{"formula": "WMoIr2Ru4", "sg": "Amm2, no. 38", "case": "in the unit cell of WMoIr2Co4", "xc": "HSE06", "density of electronic states g(E) within roughly 0.2 eV on either side of the Fermi level [states/eV per atom]": 0.345}
{"formula": "C32H30O8S2", "sg": "P-1, no. 2", "case": "P = 2 GPa", "xc": "rVV10", "remark": "doubtful", "orientationally averaged effective hole mass (harmonic average) [m0]": 5.904}
{"formula": "AlB2N2P", "sg": "P3m1, no. 156", "case": "P = 2 GPa", "xc": "r2SCAN", "theoretical E_g [eV]": 0.6}
{"formula": "In2PbCl2Br2", "sg": "C2/m, no. 12", "case": "(001) plane strained biaxially by +2.4%", "xc": "optB88-vdW", "theoretical min. direct gap [eV]": 1.827}
{"formula": "Au2SiSe3", "sg": "Cc, no. 9", "xc": "AK13", "mean electronic dielectric constant ε_∞": 9.189, "mean long-wavelength refractive index": 3.031}
{"formula": "AgCu3Al8", "sg": "C222, no. 21", "xc": "PBEsol", "V/N [A^3/atom]": 15}
{"formula": "BaLaPSe", "sg": "R3m, no. 160", "case": "in the unit cell of SrLaPSe", "xc": "DD-RSH-CAM", "theoretical E_g [eV]": 1.4}
{"formula": "Ba3ZnSe4", "sg": "R-3c", "case": "+1.6% uniaxial strain along [0001]", "xc": "WC", "V/N [A^3/atom]": 32}
{"formula": "U3Si", "sg": "I4/mmm, no. 139", "case": "initial structure: Fmmm", "xc": "PBEsol", "formation energy from the elements [eV per atom]": -0.2, "observed": "U3Si (I4/mcm): formation enthalpy = -22 kcal/mol, or -0.239 eV/atom (298 K)"}
{"formula": "NbPt2Ni", "sg": "I4/mmm", "xc": "PBEsol", "formation energy from the elements [eV per atom]": -0.6}
{"formula": "Rb2Cd2SbBi", "sg": "P4mm, no. 99", "xc": "PET-MAD-S 1.6 (machine-learned potential)", "formation energy from the elements [eV per atom]": -0.5}
{"formula": "CuS2C2O6F6", "sg": "P-1, no. 2", "case": "-0.5% axial strain in the [010] direction", "xc": "HSE06+D3(BJ)", "largest local magnetic moment (spin contribution) [μ_B]": 0.815}